Simulation summary

ordered Ga0.5Al0.5O in R-3m, rhombohedral (uniaxial [1-100] strain of +1.2%) was studied in HSE06 (remark: without LO-TO splitting), where its top zone-centre optical mode equals 726 cm⁻¹.
PtPdBr6 in R-3, rhombohedral was studied in PBEsol+DMFT, where its maximum dynamically screened moment of a d shell in the paramagnetic state equals 0.414 μB, its largest equal-time local magnetic moment of any d shell equals 0.980 μB and its quasiparticle mass renormalisation equals 1.330.